Computed values

When La2NiO6Si [P4/mmm, no. 123] is calculated with PET-OMat-S (machine-learned potential), the shear modulus (VRH average) is 92.64 GPa, the Hill Young's modulus EH is 236.2 GPa, the elastic stiffness constant C11 is 303.5 GPa, the elastic stiffness constant C12 is 98.76 GPa, the elastic stiffness constant C13 is 112.6 GPa and the elastic stiffness constant C33 is 322.4 GPa.
We ran PET-OMat-S (machine-learned potential) on the Fe-Zn compound Fe3Zn [Pm-3m, no. 221] (with the lattice vectors of Fe3Ag) and found that its shear modulus (VRH average) is 35.46 GPa, its Hill Young's modulus EH is 97.68 GPa, its elastic stiffness constant C11 is 147.8 GPa, its elastic stiffness constant C12 is 125.2 GPa, its elastic stiffness constant C44 is 72.45 GPa and its isotropic Poisson ratio (VRH) is 0.377.